Simulation summary

## Mg₂OsH₆ (111) surface [Fm-3m], 15.3 Å film
SCAN results
valence band maximum below the vacuum level: 5.33 eV

## ordered Hf₀.₅Ti₀.₅O₂ (100) surface [C2], 4.8 Å film
HSE06 results
valence band maximum below the vacuum level: 9.09 eV

## indium monoiodide, (010) thin film, about 12 Å thick, with K for the outermost In
PBE results
valence band maximum below the vacuum level: 3.70 eV

## CsBaI₃ (100) surface [Pnma], 9.1 Å film
r2SCAN results
valence band maximum below the vacuum level: 6.21 eV

## Al₃B₂P₅ (100) surface [Imm2], 5.4 Å film
PBE results
valence band maximum below the vacuum level: 5.29 eV

## yttrium monoaluminate, (11-20) thin film, about 11 Å thick, with Se for the outermost O
revPBE results
valence band maximum below the vacuum level: 6.90 eV

## Bi₂InSbS₂Te₄ [Pm], freestanding sheet, 3 layers
LDA results
remark: doubtful
valence band maximum below the vacuum level: 4.93 eV

## ordered KBr₀.₅I₀.₅ (110) surface [P4/mmm], 5.9 Å film
WC results
valence band maximum below the vacuum level: 5.08 eV

## cadmium dichloride [R-3m], freestanding sheet, 3 layers
PBEsol+D3(BJ) results
valence band maximum below the vacuum level: 7.95 eV

## thortveitite-type magnesium diarsenate (110) surface, 10.2 Å film
PBEsol results
remark: doubtful: the cells may differ in a second way, such as a distortion that only some of them made, so their differences needn't come from the stated change
valence band maximum below the vacuum level: 7.68 eV

## wurtzite Si₀.₅Ge₀.₅ (10-10) surface [P6₃mc], 3.4 Å film, hydrogen-capped
PBE0@PBE results
valence band maximum below the vacuum level: 5.65 eV

## InAl₂GaAs₃Sb (010) surface [Cm], 4.2 Å film
r2SCAN results
valence band maximum below the vacuum level: 5.54 eV